Al6N4PAs in No. 156 / r²SCAN / formation energy from the elements: -0.95 eV per atom
brannerite-type MnV2O6 in C2/m / r²SCAN / net magnetization: 0.56 Bohr magnetons per atom
Cu3In2 in P-3m1 / r²SCAN / D(E) averaged from about 0.2 eV below to about 0.2 eV above EF: 0.231 states/eV per atom / intraband plasma frequency ωp (isotropic average): 6.895 eV / free-carrier plasma energy in the ab plane: 7.169 eV / ωp ∥ c: 6.313 eV / bulk resistivity × MFP, directional mean: 12.00 10⁻¹⁶ Ω m² / resistivity–mean free path product in the basal plane: 11.11 10⁻¹⁶ Ω m²
NaTlAg2Te2 in P-3m1 / PET-OMAD-S (machine-learned potential) / stiffness matrix element C44: 13.06 GPa / VRH Poisson's ratio: 0.304 / longitudinal wave velocity of the polycrystalline aggregate: 2.682 km s⁻¹ / transverse sound velocity vt of the polycrystalline aggregate: 1.424 km s⁻¹ / Debye temperature derived from elastic moduli: 158.1 K
CmCo2 in Fd-3m / r²SCAN (remark: not the ground state) / D(E) averaged from about 0.2 eV below to about 0.2 eV above EF: 1.111 states/eV per atom / spin polarisation near the Fermi level: -75.66 % / stiffness matrix element C11: 54.40 GPa / stiffness matrix element C12: 146.9 GPa / stiffness matrix element C44: -41.94 GPa / largest local magnetic moment (spin contribution): 6.473 Bohr magnetons
CdIn2PbCl6 in No. 146 / PET-MAD-S 1.6 (machine-learned potential) / minimum optical phonon frequency ω_min at the Γ point (imaginary modes negative): 29.69 cm⁻¹
Mg2Zn3S4Te in No. 160 / GGA-PBEsol (remark: without LO-TO splitting) / maximum zone-center phonon frequency (no LO-TO splitting): 386 cm⁻¹
Ca4Co4BCSi2 in No. 12 / GGA-PBEsol / D(E) averaged from about 0.4 eV below to about 0.4 eV above EF: 0.483 states/eV per atom / Voigt–Reuss–Hill shear modulus: 37.47 GPa / Hill Young's modulus EH: 99.25 GPa / maximum zone-centre vibrational frequency of the computational cell: 945.7 cm⁻¹ / Ca2Co2CSi–Ca2Co2BSi mixing energy (Immm endmembers as reference): 0.956 meV/atom / VRH Poisson's ratio: 0.324